| Crystal | Space group | System | Functional | Remark | Result |
|---|---|---|---|---|---|
| neutral Cd atom interacting with a neutral Tl atom in vacuum | - | lowest electronic state found, spin-unrestricted | scalar-relativistic r2SCAN | - | N↑ − N↓ at 0.9 Å separation 1; N↑ − N↓ at 1 Å separation 1; N↑ − N↓ at 1.1 Å separation 1; N↑ − N↓ at 1.2 Å separation 1; N↑ − N↓ at 1.3 Å separation 3; N↑ − N↓ at 1.4 Å separation 3 |
| Nb-doped m-ZrO$_2$ (space group P21/c), 12.5% Nb and 3.12% charge-compensating vacancies on the cation sites | - | stress-free, one quasi-random Zr27Nb4O64 cell | HSE06 on r2SCAN+rVV10 geometries | not checked against measurements | calculated band gap E$_g$ (counting any defect levels) 4.61 eV |
| 4H-SiC(0001), with one H on each top Si atom, after adsorbing 4.1 H per nm² | - | reaction 1/2 H2(g) → H(surface), 0.98 nm² cell | HSE06//r2SCAN+rVV10 | r2SCAN+rVV10 missed its lab check on metals; a rebuilt layer, which a real surface needn't reach; on the hexagonally stacked one of this polytype's two terraces | average reaction energy from zero to this coverage 0.41 eV; mean differential reaction energy over the coverage step from 2.0 per nm² to this coverage 0.12 eV |
| single Al-for-Si substitution 3.3 Å under the mixed Ni–Si termination of NiSi(010) | - | axes b < a < c | RPBE on rescaled rev-vdW-DF2 geometries | the same calculation in rev-vdW-DF2 missed its lab check on pure metals; run without spin, though it may be magnetic | E$_f$(Al_Si) with respect to solid Al and Si -0.11 eV; segregation energy E$_{seg}$ with respect to the same type of site at a depth of 5.0 Å (negative if this site is favoured) -0.08 eV |
| gaseous Mo(PF3)5 | - | name: pentakis(trifluorophosphine)molybdenum | ωB97M-V//ωB97X-D3(BJ) | - | P(3p) character of the attached electron's orbital at the anion's equilibrium geometry 37 %; Mo(4d) character of the attached electron's orbital at the anion's equilibrium geometry 32 %; F(2p) character of the attached electron's orbital at the anion's equilibrium geometry 8 %; Mo(5s) character of the attached electron's orbital at the anion's equilibrium geometry 5 %; P(3s) character of the attached electron's orbital at the anion's equilibrium geometry 5 %; contribution from outside the free atoms' occupied shells to the extra electron's orbital in the optimised anion 10 % |
| low-cristobalite SiO$_2$ (101) facet terminated by single silanols at 4.9/nm² | - | P atom (bonded to 5 F, and to O of the surface) of intact adsorbed PF5, coverage 0.61 per nm² | r2SCAN ΔSCF on r2SCAN+rVV10 geometries | its lab check passed, but had no case like this; at best metastable, as a reacted form is lower | P 2p3/2 XPS peak position on a binding-energy scale zeroed at the adsorbate-free surface's vacuum level and calibrated with one measured line 142.61 eV |
| the reaction AlH2I* → AlHI* + H* on Mo(110) | - | - | optB88-vdW//rev-vdW-DF2 | the same calculation in rev-vdW-DF2 missed its lab check; a bond is so stretched that an adsorbate may be little more than its pieces | transition-state energy relative to the adsorbed reactant 0.09 eV |
| alpha-alumina | - | complex formed by nitrogen substituting for oxygen and an interstitial hydrogen atom, charge -1, spin 1/2, about C1 symmetry, nucleus: N with 4 Al at 1.82 to 1.89 Å, part of the defect, 3.55 Å from the atom with the most spin | HSE06 hybrid DFT | this charge is never the stable one | ¹⁴N HFC principal value A$_{ii}$ (lowest in magnitude) 0.06 MHz; ¹⁴N HFC principal value A$_{ii}$ (second largest in magnitude) -0.20 MHz; A(¹⁴N) principal value (largest in magnitude) -0.22 MHz; part of the ¹⁴N hyperfine constant a$_{iso}$ due to core-electron spin polarization 0.03 MHz |
| bare Ru(0001) | - | reaction Ru(dmbd)(CO)3 → Ru(dmbd)(CO)2* + CO* (Ru(dmbd)(CO)3 = tricarbonyl(2,3-dimethylbutadiene)ruthenium) at a full inhibitor layer of pyridine (bound by pyridine → pyridine*; 2.5 per nm²), less one molecule per cell,, 1.57 nm² cell | r2SCAN+rVV10 | an unconfirmed saddle | q$_B$(reacting C, TS) from Bader charge analysis 0.55 e |
| amorphous HfO2 with 6.7 OH per nm² | - | reaction O-H* + HfCl4 → O-HfCl3* + HCl at a full inhibitor layer of ethanethiol (bound by EtSH + OH* → C2H5S* + H2O; 3.3 per nm²), 1.19 nm² cell, gas at 10 Pa | transition-state theory on r2SCAN+rVV10 | not checked against measurements; from a constrained structure, not a true saddle; one patch of a glass that a learned potential made; the separated products may be too high; with estimated vibrations | log10 of the site-normalized net reaction rate in s⁻¹ at 150 °C, with competing channels neglected 4.1; log10 of the site-normalized net reaction rate in s⁻¹ at 250 °C, with competing channels neglected 4.1; log10 of the site-normalized net reaction rate in s⁻¹ at 350 °C, with competing channels neglected 4.0 |
| rhombohedral LaAlO3 | R-3c | N on O's site, in its lowest form at each charge | r2SCAN meta-GGA | rough, as the host's stress is far from linear; not checked against measurements | relaxation volume of the defect with charge 0 2.4 Å³ |
| gaseous PtMe2(cod) | - | cod: 1,5-cyclooctadiene | PBE0-D3(BJ) | - | dipole moment 3.68 D; HOMO energy level -6.27 eV; calculated HOMO-LUMO separation 5.40 eV; ZPVE 672.9 kJ mol⁻¹; molar entropy under standard conditions of pressure, 298 K 458 J/(mol K); harmonic IR peak position of the most intense band 3016 1/cm |
| the reactant complex of the gas-phase oxidative addition Ru(CH3)Cp(CO) + SiH2Cl2 → RuH(SiHCl2)(CH3)Cp(CO) | - | singlet | PBE0-D3(BJ)//ωB97X-D3(BJ) | not checked against measurements | relative enthalpy ΔH at 298 K (isolated reactants taken as zero) -63.1 kJ mol⁻¹ |
| a-In–Ga–Zn–O with cation ratio In:Ga:Zn = 5:1:6 | - | O atom (bonded to 2 In and 2 Zn; 3.88 Å from the defect) at an O vacancy (charge 0; the missing O was bonded to 2 In and 2 Zn; nearest metals Zn at 2.1 Å, In at 2.3 Å, Zn at 2.3 Å, In at 2.5 Å and Zn at 2.9 Å) | r2SCAN meta-GGA | not checked against measurements; a learned potential made the glass; it may ionize in a larger cell; with the core hole its sign may differ | initial-state O 1s core-level shift (CLS) from the mean O binding energy in the defect-free film -0.12 eV; initial-state oxygen 1s core-electron binding energy minus that of the same atom without the defect 0.13 eV |
| scission of surface-bound SiH$_2$(CH$_3$)$_2$ into surface-bound SiH$_2$CH$_3$ and CH$_3$ on Cu(111) | - | - | RPBE//rev-vdW-DF2 | only an estimate, as no saddle converged | energy of the activated complex relative to the reactant in the gas phase 1.55 eV |
| an isolated pair of neutral Na and Re atoms | - | lowest electronic state found, relative to the separate atoms | scalar-relativistic ωB97M-V | not checked against measurements; lacks spin-orbit coupling, which matters here | interaction potential at an internuclear distance of 2.6 Å 0.152 eV |
| substitutional Cu at the Ta site 3.3 Å below the Si-terminated TaSi$_2$(10-12) surface | - | - | RPBE on rescaled rev-vdW-DF2 geometries | the same calculation in rev-vdW-DF2 missed its lab check on pure metals | E$_f$(Cu_Ta) with respect to solid Cu and Ta 2.64 eV; segregation energy E$_{seg}$ with respect to the same type of site at a depth of 4.2 Å (negative if this site is favoured) -0.60 eV |
| gaseous OsI | - | name: osmium monoiodide | r2SCAN-D4//ωB97X-D3(BJ) | not checked against measurements; includes a large, rough spin-orbit shift; an electronic state is unsure | IP_ad 8.19 eV; EA_ad 1.89 eV |
| [Ru(C$_4$H$_5$O$_6$)(H$_2$O)$_4$]²⁺(aq) ⇌ [Ru(C$_4$H$_4$O$_6$)(H$_2$O)$_4$]⁺(aq) + H⁺(aq) | - | ligand, in any protonation state: L-tartrate | ωB97M-V/SMD//B3LYP-D4 with no outer waters and a literature proton hydration energy | this method missed its lab check; the method's mean absolute error on like measurements is 4.1 log units | pK_a at 25 °C -6.9; ΔG°_rxn(25 °C) -39.6 kJ mol⁻¹ |
| interstitial F at the coincidence interface of C54 TiSi2(001) with Ti-terminated TiN(111) | - | one solute atom per 1.38 nm², matched at 7:19 surface cells, rotated by 4.2°, TiN strained by -3.1% and -3.6%, with a the shortest axis and c the longest | r2SCAN meta-GGA | not checked against measurements; an idealized interface, with no sites tried inside the TiN; may not be fully relaxed; the host has moments that may be an artifact; the interface was relaxed in a higher electronic state | energy of the solute at its most stable segregation site minus that at an interstitial site in bulk TiSi$_2$ -2.93 eV |
| perovskite CaTiO$_3$:Y,Al (2 Y_Ca + 2 Al_Ti per 8 f.u.) | - | one quasi-random cell, stress-free, space group P1 | r2SCAN+rVV10 | not checked against measurements | calculated band gap E$_g$ 2.80 eV |
| individual Sc atom on free-standing graphene with a pore-6 defect (six atoms of one ring removed) and 6 N substitutionals on the rim sites | - | where it lands, in a periodic sheet of 66 atoms | r2SCAN+rVV10 | - | work function Φ from the vacuum level on the atom's side 3.95 eV |
| V_O near the a-HfO$_2$/a-Al$_2$O$_3$ interface | - | 0.5 Å into the amorphous HfO2 from interface 2, at a site bonded to 1 Al + 3 Hf | TASK | one site in one model; a metastable level in HSE06; the same calculation in HSE06 missed its lab check | E(+1/0) − E$_V$, with E$_V$ of amorphous HfO$_2$ 3.26 eV; E(0/-1) − E$_V$, with E$_V$ of amorphous HfO$_2$ 3.88 eV |
| polar orthorhombic (Pca21) HfO$_2$ with Ce on 6.25% of the cation sites | - | clamped to the polar phase's (111) plane at +1% biaxial strain, in its own lowest orientation, one quasi-random Hf30Ce2O64 cell | DFT (PBEsol) | not checked against measurements | energy above the polar Pca2_1 film 0.0 meV per formula unit |